| Compound | Symmetry | Method | Bulk elastic modulus [GPa] | measured |
|---|---|---|---|---|
| dithallium oxide | #166 | r²SCAN | 21 | - |
| PbBi₈Se | #44 | r2SCAN+rVV10 | 36 | - |
| MgAlBiTe | R3m | r2SCAN+rVV10 | 42 | - |
| vacancy-ordered double perovskite potassium hexachlorotitanate(IV) | #225 | r2SCAN+U+rVV10 | 21 | - |
| ReCoSi₃ | #60 | r²SCAN | 210 | - |
| W₃O₅(PO₄)₂ | #14 | r2SCAN+rVV10 | 78 | - |
| tantalum(IV) carbide | #194 | r²SCAN | 331 | TaC (Fm-3m): bulk modulus = 330 GPa (298 K, isothermal) |
| Fe₂VAl | #123 | r²SCAN | 191 | - |